compound, space group, system, functional, remark, pair association energy (negative favors association) [eV]
Y₂₅Sb₅Se₁₈Cl₂, P1, two widely spaced dopants, PBEsol, doubtful: the reference from which the result counts may be unsound, -0.203
Ir₁₃AuRh₂, C2, two widely spaced dopants, HSEsol, doubtful: it includes the strain energy of another functional's geometry, 0.122
Hg₇ZnAsTe₇, Cm, two widely spaced dopants, GAM, doubtful: it includes the strain energy of another functional's geometry, 0.047
Ta₈CuN₉, R3m, two widely spaced dopants, HSE06, doubtful: it includes the strain energy of another functional's geometry, 0.061
Zn₂₅Fe₂Se₂₇, Imm2, two dopants in close proximity, PBEsol, "doubtful: the cells may differ in a second way, such as a distortion that only some of them made, so their differences needn't come from the stated change", -0.012
Ga₈As₅SeSb₂, P1, two dopants in close proximity, HSE06, doubtful: it includes the strain energy of another functional's geometry, 0.008
Ti₇RhAl₄C₄, Aem2, two widely spaced dopants, LDA, doubtful: it includes the strain energy of another functional's geometry, 0.238
Ca₂Rh₂In₇Sn, P1, two dopants in close proximity, r²SCAN+rVV10, doubtful, 0.261
Ti₂Nb₆GaB₇, Cm, two widely spaced dopants, SevenNet-l3i5 (machine-learned potential), -, -0.024
Pt₂Au₁₉Cu₁₄, R3̄, two widely spaced dopants, EAM (force field), -, -0.029
Ga₆Al₉As₂P₁₀Sb₃, P1, two widely spaced dopants, N12, doubtful: the reference from which the result counts may be unsound, 0.037
Ca₄Ta₄SO₁₃, Pmma, two widely spaced dopants, r2SCAN, -, 0.414
Sc6Te5BrS6, P-1, far pair, PET-OMat-S (machine-learned potential), -, 0.000
AlCo₇Si₈, P1, two dopants in close proximity, GFN1-xTB (tight binding), doubtful: it includes the strain energy of another functional's geometry, 0.496
Ta₆S₁₁Br, P31m, mid pair, rVV10, "doubtful: the cells may differ in a second way, such as a distortion that only some of them made, so their differences needn't come from the stated change", -0.186
Al₂₁Si₂P₁₀As₉, P1, two dopants in close proximity, r2SCAN, doubtful, -0.604